DFT results

Q: What does r2SCAN give for CrPt₉Al₂ (P4/mmm)?
A: The shear modulus is 92.5 GPa, the Young's modulus is 246 GPa, the Poisson ratio is 0.33, the density is 17.5 g/cm³, the hydrostatic bulk modulus is 243 GPa and the universal anisotropy index is 0.24.

Q: What does r2SCAN give for Y₂NiPt (Amm2)?
A: The shear modulus is 26.0 GPa, the Young's modulus is 71.4 GPa, the Poisson ratio is 0.37, the density is 8.44 g/cm³, the hydrostatic bulk modulus is 93.8 GPa and the universal anisotropy index is 1.6.

Q: What does r2SCAN give for NiPdSn₄ (P4/mmm)?
A: The shear modulus is 29.8 GPa, the Young's modulus is 80.6 GPa, the Poisson ratio is 0.35, the density is 8.28 g/cm³, the hydrostatic bulk modulus is 91.8 GPa and the universal anisotropy index is 0.06.

Task: estimate the r2SCAN+rVV10 result for BaYCuSe₃ (Cmcm).
Answer: shear modulus 29.0 GPa, Young's modulus 73.6 GPa, Poisson ratio 0.27, density 5.73 g/cm³, hydrostatic bulk modulus 52.9 GPa and universal anisotropy index 1.0

Experiment gives CuAlSe2 (chalcopyrite, I-42d) a density of 4.69 g/cm³ (298 K) and a bulk modulus of 84 GPa.
Task: estimate the r2SCAN+rVV10 result for CuAlSe₂ (P4₂/m).
Answer: shear modulus 8.3 GPa, Young's modulus 21.5 GPa, Poisson ratio 0.30, density 4.13 g/cm³, hydrostatic bulk modulus 17.3 GPa and universal anisotropy index 3.0

Task: estimate the r2SCAN result for MgTi₄S₈ (R-3m).
Answer: shear modulus 37.6 GPa, Young's modulus 90.9 GPa, Poisson ratio 0.21, density 3.13 g/cm³, hydrostatic bulk modulus 49.3 GPa and universal anisotropy index 1.2

Q: What does r2SCAN give for Sc₅InGa₄ (P4/mmm)?
A: The shear modulus is 34.7 GPa, the Young's modulus is 90.9 GPa, the Poisson ratio is 0.31, the density is 5.29 g/cm³, the hydrostatic bulk modulus is 79.8 GPa and the universal anisotropy index is 4.7.

Q: What does r2SCAN give for MnFeAl2 (P4/mmm)?
A: The shear modulus is 76.6 GPa, the Young's modulus is 189 GPa, the Poisson ratio is 0.24, the density is 5.12 g/cm³, the hydrostatic bulk modulus is 119 GPa and the universal anisotropy index is 2.0.

Task: estimate the r2SCAN+rVV10 result for Sr₂Ca₂Sb₂S (I4/mmm).
Answer: shear modulus 28.3 GPa, Young's modulus 69.2 GPa, Poisson ratio 0.22, density 3.87 g/cm³, hydrostatic bulk modulus 41.9 GPa and universal anisotropy index 0.71

Task: estimate the r2SCAN result for Pd₂CuAg₆ (C2/m).
Answer: shear modulus 34.7 GPa, Young's modulus 95.3 GPa, Poisson ratio 0.37, density 10.6 g/cm³, hydrostatic bulk modulus 123 GPa and universal anisotropy index 1.6

Q: What does r2SCAN+U give for CaBiCrO5 (P21/c)?
A: The shear modulus is 27.1 GPa, the Young's modulus is 70.1 GPa, the Poisson ratio is 0.29, the density is 4.98 g/cm³, the hydrostatic bulk modulus is 54.1 GPa and the universal anisotropy index is 1.5.

Task: estimate the r2SCAN+rVV10 result for Y₃In₃HfTe₈ (R-3m).
Answer: shear modulus 21.8 GPa, Young's modulus 51.9 GPa, Poisson ratio 0.19, density 5.89 g/cm³, hydrostatic bulk modulus 27.6 GPa and universal anisotropy index 0.88

Task: estimate the r2SCAN result for GdCu₂Ge₂ (I4/mmm).
Answer: shear modulus 61.5 GPa, Young's modulus 155 GPa, Poisson ratio 0.26, density 8.45 g/cm³, hydrostatic bulk modulus 109 GPa and universal anisotropy index 0.10

Task: estimate the r2SCAN result for Cr₅Ir (P4/mmm).
Answer: shear modulus 111 GPa, Young's modulus 257 GPa, Poisson ratio 0.16, density 9.51 g/cm³, hydrostatic bulk modulus 125 GPa and universal anisotropy index 0.06

Task: estimate the r2SCAN result for YZnIn (P6₃mc).
Answer: shear modulus 54.8 GPa, Young's modulus 131 GPa, Poisson ratio 0.19, density 6.59 g/cm³, hydrostatic bulk modulus 70.4 GPa and universal anisotropy index 0.15

Task: estimate the r2SCAN result for Cr3Si-type Mo₃Sn.
Answer: shear modulus 111 GPa, Young's modulus 286 GPa, Poisson ratio 0.29, density 10.2 g/cm³, hydrostatic bulk modulus 230 GPa and universal anisotropy index 0.20

In the lab, SrBi2Ta2O9 (Cmc21) shows a density of 8.801 g/cm³ (from XRD lattice parameters).
Task: estimate the r2SCAN result for Aurivillius-phase SrBi₂Ta₂O₉ (Cmc2₁).
Answer: shear modulus 68.9 GPa, Young's modulus 163 GPa, Poisson ratio 0.19, density 8.66 g/cm³, hydrostatic bulk modulus 82.6 GPa and universal anisotropy index 0.32

Q: What does r2SCAN give for Sc₂Zr₃Ru₂ (C2/m)?
A: The shear modulus is 33.8 GPa, the Young's modulus is 91.2 GPa, the Poisson ratio is 0.35, the density is 6.46 g/cm³, the hydrostatic bulk modulus is 100 GPa and the universal anisotropy index is 0.75.

Task: estimate the r2SCAN result for CaYPd2Si4 (Amm2).
Answer: shear modulus 43.9 GPa, Young's modulus 116 GPa, Poisson ratio 0.32, density 5.18 g/cm³, hydrostatic bulk modulus 107 GPa and universal anisotropy index 0.46

Q: What does r2SCAN give for Hf₃TiFe₈ (R3m)?
A: The shear modulus is 95.0 GPa, the Young's modulus is 236 GPa, the Poisson ratio is 0.24, the density is 10 g/cm³, the hydrostatic bulk modulus is 152 GPa and the universal anisotropy index is 0.13.

Task: estimate the r2SCAN result for NiPdZnIn (F-43m).
Answer: shear modulus 22.3 GPa, Young's modulus 63.6 GPa, Poisson ratio 0.43, density 9.77 g/cm³, hydrostatic bulk modulus 147 GPa and universal anisotropy index 17

When FeIn2S4 (indite, Fd-3m) is measured, the density is 4.67 g/cm³ (calculated from X-ray cell).
Q: What does r2SCAN+rVV10 give for FeIn2S4 (I-42m)?
A: The shear modulus is 19.4 GPa, the Young's modulus is 49.9 GPa, the Poisson ratio is 0.29, the density is 4.08 g/cm³, the hydrostatic bulk modulus is 38.7 GPa and the universal anisotropy index is 1.7.

Q: What does r2SCAN give for K2Cd(SeO3)2 (R-3m)?
A: The shear modulus is 22.6 GPa, the Young's modulus is 59.0 GPa, the Poisson ratio is 0.31, the density is 4.16 g/cm³, the hydrostatic bulk modulus is 48.9 GPa and the universal anisotropy index is 1.1.

Task: estimate the r2SCAN result for BaCaAl₄O₈ (Imm2).
Answer: shear modulus 55.1 GPa, Young's modulus 139 GPa, Poisson ratio 0.26, density 3.73 g/cm³, hydrostatic bulk modulus 94.7 GPa and universal anisotropy index 0.14

Q: What does r2SCAN+rVV10 give for AgAu₂GeTe₄ (I-42m)?
A: The shear modulus is 12.4 GPa, the Young's modulus is 34.7 GPa, the Poisson ratio is 0.40, the density is 7.51 g/cm³, the hydrostatic bulk modulus is 57.1 GPa and the universal anisotropy index is 1.3.

Q: What does r2SCAN+rVV10 give for La6OsI10 (P-1)?
A: The shear modulus is 9.6 GPa, the Young's modulus is 24.3 GPa, the Poisson ratio is 0.26, the density is 5.36 g/cm³, the hydrostatic bulk modulus is 16.6 GPa and the universal anisotropy index is 1.3.

Q: What does r2SCAN give for Ba₄CaMg₃ (Pmmm)?
A: The shear modulus is 8.4 GPa, the Young's modulus is 21.1 GPa, the Poisson ratio is 0.26, the density is 3.07 g/cm³, the hydrostatic bulk modulus is 14.7 GPa and the universal anisotropy index is 3.8.

Task: estimate the r2SCAN result for MgCdO₂ (Cm).
Answer: shear modulus 31.2 GPa, Young's modulus 85.7 GPa, Poisson ratio 0.37, density 5.06 g/cm³, hydrostatic bulk modulus 113 GPa and universal anisotropy index 2.2

Q: What does r2SCAN give for CaTi(BO₃)₂ (R-3)?
A: The shear modulus is 65.8 GPa, the Young's modulus is 169 GPa, the Poisson ratio is 0.29, the density is 3.27 g/cm³, the hydrostatic bulk modulus is 123 GPa and the universal anisotropy index is 1.7.

Task: estimate the r2SCAN+rVV10 result for C₃H₉Br₂N (P2₁/c).
Answer: shear modulus 5.3 GPa, Young's modulus 13.9 GPa, Poisson ratio 0.32, density 2.21 g/cm³, hydrostatic bulk modulus 12.8 GPa and universal anisotropy index 0.49

Q: What does r2SCAN give for BaPt₃Al₂ (P6/mmm)?
A: The shear modulus is 61.0 GPa, the Young's modulus is 158 GPa, the Poisson ratio is 0.29, the density is 11.3 g/cm³, the hydrostatic bulk modulus is 127 GPa and the universal anisotropy index is 0.04.

Q: What does r2SCAN give for TaNb₃Ga₂ (Cmmm)?
A: The shear modulus is 53.3 GPa, the Young's modulus is 145 GPa, the Poisson ratio is 0.36, the density is 9.81 g/cm³, the hydrostatic bulk modulus is 173 GPa and the universal anisotropy index is 6.1.